DFT results

Within PBEsol on HSE06 geometries, a Fe interstitial in monoclinic hafnium oxide (P2_1/c, No. 14) (charge +2, spin 2, about Ci symmetry, nucleus: Hf with 7 O at 2.03 to 2.24 Å, 3.79 Å from the atom with the most spin, mean of 2 alike) (remark: hardly checked against measurements for such a metal; the isotropic part lacks core polarization) is found to have an A_iso(¹⁷⁷Hf) of 2.09 MHz and an axial part (A∥ − A_iso)/2 of the ¹⁷⁷Hf hyperfine tensor of 0.30 MHz.